Computed values

Within HISS, the (11-20) surface of RuTlTeO6 in P312 (5.3 Å film) is found to have a net spin moment of 0.11 Bohr magnetons per atom.

A (110)-oriented surface of LuFeNO in P4/mmm (9.2 Å thick) was studied in DFT (r2SCAN), where its N(E) within ~0.2 eV of EF equals 0.374 states/eV per atom, its spin polarisation near the Fermi level equals -99.99 % and its maximum spin magnetic moment on a single atom equals 3.576 μB.

The (100) surface of Co3AlSi5 in C2/c (11.4 Å film) was studied in DFT (LDA), where its N(E) within ~0.2 eV of EF equals 0.499 states/eV per atom.

Within hybrid DFT (HSE06), Na₃AlAs₂ in Ibam is found to have a calculated maximum gap around the Fermi energy of 1.602 eV and a calculated E_LUMO − E_HOMO of 1.602 eV.

The (100) surface of NiTi in P21/m (5.6 Å film) was studied in MGGAC, where its WF equals 3.15 eV.

Within vdW-DF-cx, a neutral Nb-on-Ru antisite (Nb_Ru) (next to 8 Nb and 6 Ru) in Nb₄Ru₅Zn in P4/mmm (40-atom simulation cell, with respect to the elemental phases) (remark: doubtful: it includes the strain energy of another functional's geometry) is found to have an energy of formation of -0.43 eV.

A (0001)-oriented surface of Rh₃Ga₂Al₂ in R-3m (6.7 Å thick) was studied in WC, where its N(E) within ~0.2 eV of EF equals 0.513 states/eV per atom.

Ta₅WRu₄ in P4/mmm was studied in PET-OMAD-S (machine-learned potential), where its volume per atom equals 15.7 Å3/atom.